DFT results

Task: estimate the r²SCAN result for TiTaSi (I4/mmm).
Answer: shear modulus G 93 GPa and tensile modulus 239 GPa